Calculated properties

Formula; System; Theory; Remark; Result
Ga vacancy with added H near the interface of Al2O3 on GaN(0001); 0.8 Å deep in GaN, interface 1, Ga-face (0001) GaN/Al2O3; HSE06 hybrid DFT; "one site in one model; a metastable level; a broken-symmetry spin state; this method missed its lab check"; defect transition level (0/-1) above EV of GaN 1.09 eV
O interstitial near the SiO2/GaN(1-100) interface; in amorphous SiO2, 0.7 Å from interface 1, coordinated by 2 Ga and 1 Si in charge state +2 and by 1 Ga and 1 Si in charge state -2; HISS; "one site in one model; a metastable level in HSE06; the same calculation in HSE06 missed its lab check"; "defect transition level (0/-1) above EV of GaN 3.56 eV; defect transition level (-1/-2) above EV of GaN 3.53 eV"
O interstitial near the Al2SiO5/GaN(0001) interface; 1.3 Å into the GaN from interface 2, the N face, (000-1), of GaN against Al2SiO5, bonded to 4 Ga at charge +2, bonded to 3 Ga at charge -2; r2SCAN meta-GGA; "one site in one model; includes a wider rearrangement of the stack; the defect moves or rebonds away from this site; its depth differs with its charge; the same calculation in HSE06 missed its lab check"; defect transition level (+2/0) above EV of GaN 0.90 eV
interstitial H near the interface of Si3N4 on GaN(1-100); 5.8 Å into the GaN from interface 2, bonded to 1 Ga + 1 N at charge +1, bonded to 3 Ga at charge -1; HSE06 hybrid DFT; "one site in one model; one charge is only metastable; the H stays a proton, with its electrons on the stack's own atoms; this method missed its lab check"; "defect transition level (+1/0) above EV of GaN 3.52 eV; energy from the +1/0 defect transition level up to the GaN CBM -0.31 eV; (+1/0) charge transition level above the VBM of amorphous Si3N4 2.55 eV; conduction band minimum of amorphous Si3N4 minus the (+1/0) charge transition level 1.89 eV"
near-interface H interstitial at coherently strained Al0.5Ga0.5N on GaN(0001); 6.3 Å inside the Al0.5Ga0.5N layer from interface 1, the (0001) Ga-polar face of GaN meeting Al0.5Ga0.5N, binds 1 Ga + 1 N when charged +1 and 1 Al + 2 Ga when charged -1; r2SCAN meta-GGA; "one site in one model; a metastable level in HSE06; the H stays a proton, with its electrons on the stack's own atoms; its depth differs with its charge; the same calculation in HSE06 missed its lab check"; defect transition level (0/-1) above EV of GaN 1.46 eV
near-interface N vacancy in HfO2/GaN(0001); 3.5-Å depth in GaN relative to interface 2, (000-1) (N-polar) GaN face adjoining HfO2, bonded to 4 Ga atoms; r2SCAN meta-GGA; "one site in one model; the same calculation in HSE06 missed its lab check"; defect transition level (+3/+1) above EV of GaN 0.23 eV
Ga vacancy point defect near the junction of GaN(0001) and Al0.25Ga0.75N lattice-coherent with it in the plane; 4.2 Å into Al0.25Ga0.75N from interface 1, Ga-face (0001) GaN against Al0.25Ga0.75N, site bonded to 4 N; TASK; "one site in one model; the same calculation in HSE06 missed its lab check"; "defect transition level (0/-1) above EV of GaN 0.88 eV; defect transition level (-1/-2) above EV of GaN 1.27 eV; defect transition level (-2/-3) above EV of GaN 1.68 eV"